## Sc-doped β-Ga2O3 (C2/m, 4.17% of Ga sites substituted, 1.6×10²¹ cm⁻³), uncharged dopants in a regular array, each next to 6 oxygen atoms, r2SCAN lattice as before doping, mirror-only site symmetry, SOC ignored
TASK on r2SCAN geometries results
remark: not checked against measurements
impurity potential seen by electrons 1.21 eV from E_C at a crystal momentum transfer of 0.67 Å⁻¹ (rms matrix element × V_cell): 50 eV Å³

## V_O containing one H in amorphous In_1Ga_1Zn_2O_x, charge: +1, H–Ga bond: 1.65 Å, H–Zn bond: 1.87 Å, nearest O to H: 2.81 Å
DFT (r2SCAN) results
remark: a learned potential made the glass; this method's wavenumbers just missed their lab check
highest harmonic wavenumber of H: 1524 cm-1
q_Bader(H): -0.45 e